DFT (r2SCAN) gives WFe4Al5 in P4/mmm a size of the spin moment per iron atom with spin-orbit interaction included of 2.42 μ_B.